| compound | system | functional | remark | result |
|---|---|---|---|---|
| (CH3)2NNH2* → CH3N(CH2)NH2* + H* on Mo(110) precovered with 2.7 CH2CHCH2/nm² | surface cell area 1.12 nm² | harmonic transition-state theory on r2SCAN+rVV10//rev-vdW-DF2 | the same calculation in rev-vdW-DF2 missed its lab check on clean surfaces' barriers; any barrier to entering the layer is left out; may be too fast, as any rise to the separated fragments isn't counted | log₁₀ of the reaction probability per gas-surface collision at 300 °C, without blocking by the layer 0.0 |
| the reaction BH2OC(CH3)(CHC(CH3)(O))* → BHOC(CH3)(CHC(CH3)(O))* + H* on Rh(100) | - | harmonic transition-state theory on RPBE//rev-vdW-DF2 | - | log10 of the reaction probability per incident gas molecule at 300 °C -6.1 |
| reaction N2H4* → 2 NH2* on Ru(0001) precovered with 1.3 hfac per nm² | 1.59 nm² cell, hfac: hexafluoroacetylacetonate | harmonic transition-state theory on rev-vdW-DF2 | this method missed its lab check on clean surfaces' barriers; any barrier to entering the layer is left out | log₁₀ of the reaction probability per gas-surface collision at 300 °C, without blocking by the layer 0.0 |
| the reaction SiCl4* → SiCl3* + Cl* on Si-terminated tetragonal MoSi2(112) precovered with 8.1 Cl per nm² | 1.24 nm² cell | harmonic transition-state theory on r2SCAN+rVV10//rev-vdW-DF2 | the same calculation in rev-vdW-DF2 missed its lab check on clean surfaces' barriers; the layer has a lower arrangement that the search missed; the saddle has no imaginary mode on a rigid slab; the surface itself rearranges; the layer rearranges into a higher form than its reference, and a lower one may exist; may include a further rebuilding of the surface; the saddle is mainly another motion than the bond's breaking; may be too fast, as any rise to the separated fragments isn't counted | log₁₀ of the reaction probability per gas-surface collision at 300 °C, without blocking by the layer -24.9 |
| bond scission RuF5* → RuF4* + F* on Ru/Si-terminated CsCl-structure RuSi(110) bearing 3.1 coadsorbed N(CH3)2 per nm² | surface cell area 0.97 nm² | harmonic transition-state theory on rev-vdW-DF2 | this method missed its lab check on clean surfaces' barriers; the saddle has no imaginary mode on a rigid slab; may be too fast, as any rise to the separated fragments isn't counted | log₁₀ of the reaction probability per gas-surface collision at 300 °C, without blocking by the layer 0.0 |
| Ir(acac)(CO)2(a) → Ir(CO)2(a) + acac(a) on O-covered Ir(211), 7.7 O per nm² | 1.82 nm² cell, acac: acetylacetonate | harmonic transition-state theory on optB88-vdW//rev-vdW-DF2 | the same calculation in rev-vdW-DF2 missed its lab check on clean surfaces' barriers; may be too fast, as any rise to the separated fragments isn't counted | log₁₀ of the reaction probability per gas-surface collision at 300 °C, without blocking by the layer -1.1 |
| bond scission in SiH4* giving SiH3* + H* on Si-terminated tetragonal WSi2(112) after adsorption of an additional 7.2 Si atoms nm⁻² | surface cell area 1.24 nm² | harmonic transition-state theory on RPBE//rev-vdW-DF2 | - | log10 of the reaction probability per incident gas molecule at 300 °C -11.8 |
| reaction Ni(CH2CHCH2)(Cp)* → Ni(Cp)* + CH2CHCH2* on Ni/Si-terminated NiSi(111) precovered with 7.8 Ni per nm² | surface cell area 1.16 nm² | harmonic transition-state theory on r2SCAN+rVV10//rev-vdW-DF2 | the same calculation in rev-vdW-DF2 missed its lab check on clean surfaces' barriers; the barrier may be far too high, as the top wasn't joined to the reactant; a lower path, on which other bonds change too, may exist; no saddle, as the path falls straight to the products; may be too fast, as any rise to the separated fragments isn't counted | log10 of the reaction probability per incident gas molecule at 300 °C 0.0 |
| elementary step SiCl4* → SiCl3* + Cl* on CoSi(100) (Co/Si termination) precovered with 1.9 ethylcyclopentadienyl (EtCp) per nm² | surface cell area 1.56 nm² | harmonic transition-state theory on r2SCAN+rVV10//rev-vdW-DF2 | the same calculation in rev-vdW-DF2 missed its lab check on clean surfaces' barriers; any barrier to entering the layer is left out; DFT didn't follow the whole path; the slab's lower magnetic state isn't used; may be too fast, as any rise to the separated fragments isn't counted | log₁₀ of the reaction probability per gas-surface collision at 300 °C, without blocking by the layer -2.4 |
| the reaction Si2H6* → SiH3SiH2* + H* on Ni-terminated δ-Ni2Si(100) (axes b < a < c) precovered with 2.9 CH2CHCH2 per nm² | 1.05 nm² cell | harmonic transition-state theory on rev-vdW-DF2 | this method missed its lab check on clean surfaces' barriers; the layer rearranges into a higher form than its reference, and a lower one may exist | log₁₀ of the reaction probability per gas-surface collision at 300 °C, without blocking by the layer 0.0 |
| the reaction SiH3N(CH3)2* → SiH2N(CH3)2* + H* on Si-terminated C54-TiSi2(111) precovered with 8.8 CH3 per nm² | 1.36 nm² cell | harmonic transition-state theory on rev-vdW-DF2 | this method missed its lab check on clean surfaces' barriers; the barrier may be far too high, as the path may not begin at the reactant's lowest pose; the surface itself rearranges; the layer rearranges into a higher form than its reference, and a lower one may exist; may include a further rebuilding of the surface; may be too fast, as any rise to the separated fragments isn't counted | log₁₀ of the reaction probability per gas-surface collision at 300 °C, without blocking by the layer -11.8 |
| the reaction Al(CH3)3* → Al(CH3)2* + CH3* on Al/Ni-terminated NiAl(110) precovered with 2.4 dmap per nm² | 1.64 nm² cell, dmap: 1-dimethylamino-2-propoxide | harmonic transition-state theory on rev-vdW-DF2 | this method missed its lab check on clean surfaces' barriers; the layer has a lower arrangement that the search missed; the saddle has no imaginary mode on a rigid slab; any barrier to entering the layer is left out | log₁₀ of the reaction probability per gas-surface collision at 300 °C, without blocking by the layer -6.1 |
| dissociation of adsorbed TaCl5 into adsorbed TaCl4 and adsorbed Cl on the Si-terminated (10-12) surface of TaSi2 precovered with 7.9 Cl per nm² | surface cell area 1.53 nm² | harmonic transition-state theory on optB88-vdW//rev-vdW-DF2 | the same calculation in rev-vdW-DF2 missed its lab check on clean surfaces' barriers; the layer has a lower arrangement that the search missed; the saddle has no imaginary mode on a rigid slab; the surface itself rearranges; counts from the reactant's rearranged layer; the top may be too high, as its layer is in a higher form than the reactant's; may include a further rebuilding of the surface; may be too fast, as any rise to the separated fragments isn't counted | log₁₀ of the reaction probability per gas-surface collision at 300 °C, without blocking by the layer -16.3 |
| the reaction MoF6* → MoF5* + F* on Si-terminated Mo3Si(110) precovered with 3.0 N(CH3)2 per nm² | 1.35 nm² cell | harmonic transition-state theory on rev-vdW-DF2 | this method missed its lab check on clean surfaces' barriers; the layer rearranges into a higher form than its reference, and a lower one may exist; any barrier to entering the layer is left out; may be too fast, as any rise to the separated fragments isn't counted | log₁₀ of the reaction probability per gas-surface collision at 300 °C, without blocking by the layer 0.0 |
| reaction Co(Me-amd)2* → Co(CH3NC(CH2)NCH3)(Me-amd)* + H* on Si-terminated CoSi2(111) precovered with 8.1 H per nm² | 1.49 nm² cell, Me-amd: N,N'-dimethylacetamidinate | harmonic transition-state theory on r2SCAN+rVV10//rev-vdW-DF2 | the same calculation in rev-vdW-DF2 missed its lab check on clean surfaces' barriers; the layer has a lower arrangement that the search missed; may be too fast, as any rise to the separated fragments isn't counted; may be bound too weakly, as this method favours another spin | log₁₀ of the reaction probability per gas-surface collision at 300 °C, without blocking by the layer 0.0 |
| HCl* decomposition into Cl* and H* on the Si-terminated (10-12) surface of NbSi2 precovered with 13.7 F atoms per nm² | surface cell area 1.53 nm² | harmonic transition-state theory on rev-vdW-DF2 | this method missed its lab check on clean surfaces' barriers; the surface itself rearranges; the layer rearranges into a higher form than its reference, and a lower one may exist; may include a further rebuilding of the surface; any barrier to entering the layer is left out | log₁₀ of the reaction probability per gas-surface collision at 300 °C, without blocking by the layer -3.9 |